First-principles data

Q: What does r²SCAN give for Fr2NaTlF6 in Fm-3m (remark: without LO-TO splitting)?
A: The maximum zone-center phonon frequency (no LO-TO splitting) is 440 cm^-1.

Q: What does GGA-PBEsol give for CuV₃ in Cmmm?
A: The near-Fermi-level density of states (DOS, window half-width ≈ 0.2 eV) is 0.910 states/eV per atom, the mean magnitude of the group velocity on the Fermi surface is 3.273 10⁵ m/s, the Voigt–Reuss–Hill shear modulus is 58.14 GPa, the E_Hill is 158.2 GPa, the ν (Hill average) is 0.360 and the v_L (polycrystal) is 6.090 km s⁻¹.

Task: estimate the GGA-PBEsol result for CuCd2GaTe4 in I-42m.
Answer: V/N 30 Å³ per atom

Q: What does WC give for ZrTiNb2N2 in Pm (remark: doubtful: it includes the strain energy of another functional's geometry)?
A: The E_form is -1.4 eV/atom.

Task: estimate the HSE result for CdH4O2BrCl in Cm (on the lattice of MgH4O2BrCl).
Answer: theoretical lowest direct bandgap 4.676 eV

Q: What does optB86b-vdW give for Al₂Au₃Mg₄Pd in C2?
A: The theoretical energy band gap is 0.0 eV.

Q: What does rSCAN give for AgAu₄Sn₃ in Pmm2 (+1% uniaxial strain along [001])?
A: The near-Fermi-level density of states (DOS, window half-width ≈ 0.2 eV) is 0.370 states/eV per atom.

Task: estimate the GGA-PBEsol result for Cd₂MgO₅Zn₂ in R3m (remark: doubtful: the gap is so narrow that the bands may be inverted).
Answer: hole effective mass m_h* harmonically averaged over directions 0.275 m_0

Task: estimate the rev-vdW-DF2 result for AlSeSi in R3̄m.
Answer: bulk modulus K 36 GPa

Q: What does HSE give for AlGaNSb in P3m1?
A: The E_form is -0.3 eV/atom.

Task: estimate the GGA-PBEsol result for Cd₂GaIn₃O₈ in R3̄m.
Answer: E_form -1.5 eV/atom

Q: What does rVV10 give for Ti3S3Se2Te in P3m1?
A: The density is 4.410 g/cm³, the mean nearest-neighbour (NN) spacing is 2.529 angstrom, the lattice constant a is 3.543 angstrom, the length of lattice vector c is 18.20 angstrom and the mean first-shell distance at the Ti site is 2.499 angstrom.